Simulation summary

* fluorinated wurtzite ZnO(10-10), with 11.9 F per nm², F atom (bonded to Mo; one of 3 alike) of intact adsorbed MoF6, coverage 0.75 per nm²: r2SCAN on r2SCAN+rVV10 geometries (remark: the surface is metastable, as it has a lower form; partly dissociated, with a bond stretched by over 18%; at best metastable, as a reacted form is lower; a bond of the surface opens; less sure, as electrons probably drifted into a level that the hole pulls down) Bader charge on F in the core-hole state, including the charge of the hole 0.06 e, adsorbate Bader electron gain in the core-hole state (overstates charge transfer) 0.31
* bare, unpassivated (10-10) AlN, F atom (bonded to Al of the surface; one of 2 alike) of reacted XeF2 (split into Xe (on Al) and 2 × F (on Al)), coverage 1.08 per nm²: r2SCAN on r2SCAN+rVV10 geometries (remark: other products may be lower) net Bader charge of the fluorine atom in the ground state -0.86 e, Bader charge on F in the core-hole state, including the charge of the hole -0.01 e, adsorbate Bader electron gain in the core-hole state (overstates charge transfer) 0.12, max–min spread in initial-state F 1s chemical shifts among like atoms 0.07 eV
* HfO2(001) (monoclinic, clean surface), F atom (bonded to S; one of 5 alike) of intact adsorbed SF6, coverage 0.95 per nm²: r2SCAN on r2SCAN+rVV10 geometries (remark: the surface is metastable, as it has a lower form; less sure, as electrons probably drifted into a level that the hole pulls down) Bader charge on F in the core-hole state, including the charge of the hole 0.05 e, adsorbate Bader electron gain in the core-hole state (overstates charge transfer) 0.22
* bare, unpassivated (10-10) GaN, F atom (bonded to N of the surface) of reacted SF6 (split into F3S (on N), F (on N) and 2 × F (on Ga)), coverage 1.01 per nm²: r2SCAN on r2SCAN+rVV10 geometries (remark: other products may be lower; less sure, as electrons probably drifted into a level that the hole pulls down) Bader charge on F in the core-hole state, including the charge of the hole 0.12 e, adsorbate Bader electron gain in the core-hole state (overstates charge transfer) 0.41
* tantalum nitride Ta4N5 (I4/m), migration of the fluorine interstitial, on the way F takes a site of N and pushes that atom out, at the highest saddle for diffusion along [001], F next to 2 Ta and 2 N: DFT-r2SCAN Bader charge on F -0.72 e, F Bader volume 8.3 Å^3
* bare, unpassivated (100) MgO, F atom (bonded to Mg of the surface; one of 2 alike) of reacted NF3 (split into FN (on Mg and O) and 2 × F (on Mg)), coverage 0.71 per nm²: r2SCAN on r2SCAN+rVV10 geometries (remark: other products may be lower) net Bader charge of the fluorine atom in the ground state -0.69 e
* β-Si3N4(0001) with 6.0 F and 6.0 NH per nm², surface F atom (bonded to Si, and to Al of the adsorbate; level with the adsorbate-free surface's top heavy atom) beside intact adsorbed AlMe2Cl, coverage 0.67 per nm²: r2SCAN on r2SCAN+rVV10 geometries net Bader charge of the fluorine atom in the ground state -0.91 e, Bader charge on F in the core-hole state, including the charge of the hole -0.11 e
* adsorbate-free cubic-phase TaN(100) with structural distortion, F atom (bonded to Ta of the surface; one of 4 alike) of reacted SF4 (split into S (on Ta) and 4 × F (on Ta)), coverage 0.65 per nm²: r2SCAN on r2SCAN+rVV10 geometries (remark: the thin slab distorts; the surface is metastable, as it has a lower form; other products may be lower) net Bader charge of the fluorine atom in the ground state -0.67 e, Bader charge on F in the core-hole state, including the charge of the hole 0.00 e, adsorbate Bader electron gain in the core-hole state (overstates charge transfer) 0.42, max–min spread in initial-state F 1s chemical shifts among like atoms 0.16 eV